Simulation summary

Crystal, Case, Functional, Remark, Shift of the vacuum level by the adsorbate (relative to the adsorbate-free surface) [eV]
"hydroxylated monoclinic HfO2(-111) surface (2.3 terminal OH/nm², 2.3 bridging OH/nm²)", "adsorbed product of the step O-H* + W(NtBu)2(NMe2)2 → O-W(NtBu)2(NMe2)* + HNMe2, coverage 0.76 per nm²", r2SCAN on r2SCAN+rVV10 geometries, the product may have lower forms, -0.68
clean (101) face of TiO2 in the anatase structure, "intact adsorbed InMe3, coverage 0.86 per nm²", r2SCAN on r2SCAN+rVV10 geometries, -, -0.07
"hydroxylated monoclinic ZrO2(-111), with 4.5 bridging OH per nm²", "intact adsorbed HfBr4, coverage 0.75 per nm²", r2SCAN on r2SCAN+rVV10 geometries, a bond of the surface opens, 1.24